Calculated properties

elemental phosphorus, two-dimensional structure, -1.6% biaxial strain in its plane / SevenNet-l3i5 (machine-learned potential) / lowest optical-branch frequency at the BZ center (negative for an imaginary mode): 139.5 cm-1